Simulation summary

tetragonal W5Si2 [P4/nmm, No. 129] by r2SCAN -> ΔE_f -0.13 eV/atom
LiInTe2 [P-4m2] by HSE06 -> calculated energy gap 1.69 eV [expt.: LiInTe2 (chalcopyrite, I-42d): band gap = 1.46 eV]
Ca2AuRuO6 [Imma], (110) surface by r2SCAN -> surface energy per unit area 0.93 J/m2
Pd4Al3Ge [R3] by r2SCAN -> volume per atom 14.6 Å3/atom